Computed values

| Crystal | Symmetry | Case | Functional | Remark | Result | measured |
|---|---|---|---|---|---|---|
| MoNb4N5 | R-3m, rhombohedral | pressure: 5 GPa | DFT (PBEsol) | doubtful | electronic density of states near the Fermi level (within about 0.2 eV) 0.481 states/eV per atom | - |
| ordered Sn1.5Ge1.5N4 | C2, monoclinic | +0.5% uniaxial deformation along [100] | DFT (PBE) | - | conduction-band effective mass 0.11 mₑ | - |
| Hf2AgScO6 | I-42m, tetragonal | - | DFT (PBEsol) | - | mass density 8.280 g/cm3; mean nearest-neighbor separation 2.129 Å; a-axis lattice constant 5.441 Å; unit-cell edge length c 8.208 Å; average distance from the Hf site to its 6 nearest neighbors 2.057 Å | - |
| rock salt TlBr | - | keeping the TlI lattice | r2SCAN meta-GGA | - | calculated band-gap energy 2.97 eV | unstrained TlBr (Pm-3m): band gap 2.7 eV |